Calculated properties

* rutile magnesium fluoride (P4<sub>2</sub>/mnm), S substituting for F (S<sub>F</sub>): DD-RSH-CAM (remark: the host's gap may be too wide; this method missed its lab check) transition level (3+/1+) above E<sub>v</sub> 6.00 eV, transition level (3+/1+) below E<sub>c</sub> 8.20 eV, donor level (1+/0) above E<sub>v</sub> 6.28 eV, donor level (1+/0) below E<sub>c</sub> 7.93 eV, acceptor level (0/1-) above E<sub>v</sub> 9.09 eV, acceptor level (0/1-) below E<sub>c</sub> 5.12 eV
* aluminum nitride, Cr substituting for Al (Cr<sub>Al</sub>), ground-state structure at each charge state q: DFT-HSE06 (remark: not checked against measurements) acceptor level (0/1-) above E<sub>v</sub> 3.61 eV, pressure coefficient of ε(0/-1) − E<sub>V</sub> 20 meV/GPa, linear pressure coefficient of E<sub>CBM</sub> − ε(0/-1) 24 meV/GPa
* 3R-molybdenum disulphide, W at an interstitial site (W<sub>i</sub>): DFT-HSE06 (remark: a lower state may be missing; spin-orbit coupling matters here, and is left out; less sure for a partly filled d or f shell; this method missed its lab check) double donor level (2+/1+) above E<sub>v</sub> 0.61 eV, double donor level (2+/1+) below E<sub>c</sub> 0.73 eV, donor level (1+/0) above E<sub>v</sub> 1.01 eV, donor level (1+/0) below E<sub>c</sub> 0.33 eV
* tungstenite (tungsten disulfide) (P6<sub>3</sub>/mmc), Zn at an interstitial site (Zn<sub>i</sub>): G0W0@r2SCAN + r2SCAN+rVV10 relaxation energies (remark: a lower state may be missing; not converged with the cell's size; not checked against measurements) double donor level (2+/1+) above E<sub>v</sub> 0.46 eV, donor level (1+/0) above E<sub>v</sub> 0.85 eV
* Ta_Zr in free-standing monolayer 1T-ZrSe<sub>2</sub>: r2SCAN+rVV10 + SOC (remark: such values missed their lab check) double acceptor level (1-/2-) above E<sub>v</sub> 1.03 eV, double acceptor level (1-/2-) below E<sub>c</sub> -0.34 eV, (-1/-2) transition level referenced to vacuum -4.81 eV
* monoclinic gallium(III) oxide, Sr substituting for Ga (Sr<sub>Ga</sub>), 4i site, CN = 6 (O), mean d = 2.00 Å: r2SCAN with HSE06 band edges + a polaron self-interaction correction (remark: the host's gap may be too narrow; this method missed its lab check) acceptor level (0/1-) above E<sub>v</sub> 1.34 eV, acceptor level (0/1-) below E<sub>c</sub> 2.85 eV
* 2H-molybdenum diselenide, Si substituting for Se (Si<sub>Se</sub>): r2SCAN+rVV10 with HSE06 band edges acceptor level (0/1-) above E<sub>v</sub> 0.58 eV, acceptor level (0/1-) below E<sub>c</sub> 0.81 eV
* alpha-quartz SiO2 (P3221), Se on O's site, net spin 2 μB at charge +2 and 1 μB at charge +1, in a metastable form at charge +1: DFT-HSE06 (remark: the spin is unsure) double donor level (2+/1+) above E<sub>v</sub> 1.65 eV, double donor level (2+/1+) below E<sub>c</sub> 6.17 eV